DFT results

| compound | symmetry | theory | result |
|---|---|---|---|
| C4H3NO3 | P21/c, no. 14 | r2SCAN+SOC | bandgap (r2SCAN, SOC included) 3.37 eV |
| Cs2TiBr4F2 | C2/m, no. 12 | r2SCAN+rVV10 | electron DOS mass m_de 8.7 m_0; effective density of states at the conduction band edge at room temperature 6.4e+20 cm⁻³; energy separation to the next conduction band 0.61 eV; hole mass 2.3 m_0; m_dh* 4.8 m_0; valence band effective density of states N_v at room temperature 2.6e+20 cm⁻³ |
| C7H7NO3 | P-1, no. 2 | r2SCAN+SOC | valence-band spin splitting 0.00 meV; linear spin-splitting coefficient for holes 0.00 eV Å; spin-orbit-induced spin splitting in the conduction band 0.00 meV; spin-splitting strength α in the conduction band 0.00 eV Å |
| C13H11BrN2O3S | P21, no. 4 | r2SCAN+rVV10 | average Bader volume of C 10.0 Å^3; average Bader volume of H 5.4 Å^3; average Bader volume of O 17.4 Å^3; average Bader volume of N 15.1 Å^3; average Bader volume of S 5.6 Å^3; average Bader volume of Br 36.4 Å^3 |
| RbBiCuCl6 | C2, no. 5 | r2SCAN+rVV10 | enthalpy of formation -1.31 eV atom⁻¹ |
| CeGdPt6 | P4/mmm, no. 123 | r²SCAN | enthalpy of formation -1.02 eV atom⁻¹ |
| ZrVAl | Imma, no. 74 | r²SCAN | V–V nearest-neighbor distance 2.63 Å; V–Al nearest-neighbor distance 2.67 Å; Zr–V nearest-neighbor distance 3.07 Å |
| K2GeO2S | C2/m, no. 12 | r²SCAN | electron effective mass 0.47 m_0 |